Computed values

Q: What does r2SCAN meta-GGA give for Nb at the (21-31) twin boundary in hcp Ru (one solute atom per 0.93 nm²) (remark: not checked against measurements; the host has moments that may be an artifact)?
A: The ΔE_seg,FS from substitutional bulk Ru, minimum-energy site on either fracture surface, negative if bound is -0.76 eV.

Q: What does r2SCAN meta-GGA give for Cr at the coincidence interface of Ru(0001) with Si-terminated 3C-SiC(111) (one solute atom per 0.76 nm², matched at 4:3 surface cells, rotated by 30°, SiC strained by 1.4% and 1.4%) (remark: not checked against measurements; an idealized interface, with no sites tried inside the SiC)?
A: The fracture-surface segregation energy of a solute in Ru, from a bulk substitutional site to the Ru fracture surface, negative if bound is -0.32 eV.